Calculations on a neutral vacant Sn site (Va_Sn) (site 2 of 3) in trigonal Sn3HfS4Se4 in P3m1, No. 156 (supercell size: 36 atoms) with r2SCAN+D3(BJ) yield an average outward displacement of the defect's nearest neighbors of -0.194 Å and a largest atomic shift in the host crystal of 1.644 Å. With r²SCAN, we obtain for a neutral As vacancy in CdSnAs2 in P-4m2 (32-atom cell) an average outward displacement of the defect's nearest neighbors of -0.066 Å and a largest atomic shift in the host crystal of 0.404 Å. Calculations on neutral In on the vanadium site (In_V) in tetragonal InRu3V2 in P4/mmm, No. 123 (supercell size: 24 atoms) with GGA-PBEsol yield an average outward displacement of the defect's nearest neighbors of 0.084 Å and a largest atomic shift in the host crystal of 0.096 Å. With GGA-PBEsol, we obtain for neutral Co on the Pt site (Co_Pt) in rhombohedral Ni3PtCo3Fe in R-3m, No. 166 (supercell size: 32 atoms) an average outward displacement of the defect's nearest neighbors of -0.045 Å and a largest atomic shift in the host crystal of 0.046 Å. With r²SCAN, we obtain for a neutral vacant In site (Va_In) (site 3 of 5) in monoclinic GaIn5N6 in Cm, No. 8 (supercell size: 36 atoms) an average outward displacement of the defect's nearest neighbors of 0.221 Å and a largest atomic shift in the host crystal of 0.239 Å. With r²SCAN, we obtain for a neutral In-on-Al antisite (site 3 of 3) in InGaAl3Sb5 in Imm2 (50-atom cell) an average outward displacement of the defect's nearest neighbors of 0.128 Å and a largest atomic shift in the host crystal of 0.134 Å. With r²SCAN, we obtain for a neutral Ge vacancy (next to 3 Si and 1 Sn) in SnGe5Si8 in Cm (42-atom cell) an average outward displacement of the defect's nearest neighbors of -0.475 Å and a largest atomic shift in the host crystal of 1.913 Å. Calculations on a neutral vacant Te site (Va_Te) (6-fold site) in rhombohedral Te3As4 in R-3m, No. 166 (supercell size: 49 atoms) with r2SCAN+D3(BJ) yield an average outward displacement of the defect's nearest neighbors of 0.138 Å and a largest atomic shift in the host crystal of 0.383 Å. With r²SCAN, we obtain for neutral Au on the Ag site (Au_Ag) (next to 6 Ag and 6 In) in trigonal In4Ag5Au3 in P3m1, No. 156 (supercell size: 48 atoms) an average outward displacement of the defect's nearest neighbors of -0.013 Å and a largest atomic shift in the host crystal of 0.055 Å. Calculations on a neutral vacant Ru site (Va_Ru) (3-fold site) in orthorhombic RuTaB in Pmma, No. 51 (supercell size: 36 atoms) with r²SCAN yield an average outward displacement of the defect's nearest neighbors of -0.058 Å and a largest atomic shift in the host crystal of 0.124 Å. With r²SCAN, we obtain for neutral Te on the Sn site (Te_Sn) (next to 5 Se and 1 Te) in triclinic Sn3Ge3Se5Te in P1, No. 1 (supercell size: 36 atoms) an average outward displacement of the defect's nearest neighbors of 0.098 Å and a largest atomic shift in the host crystal of 0.430 Å. With r²SCAN, we obtain for a neutral Hf vacancy (6-fold site) in Hf3Co3Ga in Cmcm (42-atom cell) an average outward displacement of the defect's nearest neighbors of 0.043 Å and a largest atomic shift in the host crystal of 0.116 Å. With r²SCAN, we obtain for neutral Ca on the Rh site (Ca_Rh) in tetragonal RhCa2N2 in I4/mmm, No. 139 (supercell size: 25 atoms) an average outward displacement of the defect's nearest neighbors of 0.322 Å and a largest atomic shift in the host crystal of 0.322 Å. Calculations on neutral Ru on the Hf site (Ru_Hf) in tetragonal NiRuHfSi2 in I-4m2, No. 119 (supercell size: 25 atoms) with r²SCAN yield an average outward displacement of the defect's nearest neighbors of 0.006 Å and a largest atomic shift in the host crystal of 0.135 Å. With GGA-PBEsol, we obtain for a neutral vacant Fe site (Va_Fe) in tetragonal FeGe2 in P42/mnm, No. 136 (supercell size: 24 atoms) an average outward displacement of the defect's nearest neighbors of -0.117 Å and a largest atomic shift in the host crystal of 0.129 Å. Calculations on a neutral vacant Pb site (Va_Pb) (site 3 of 4) in triclinic Pb8S4SeTe3 in P-1, No. 2 (supercell size: 32 atoms) with r²SCAN yield an average outward displacement of the defect's nearest neighbors of 0.109 Å and a largest atomic shift in the host crystal of 0.300 Å.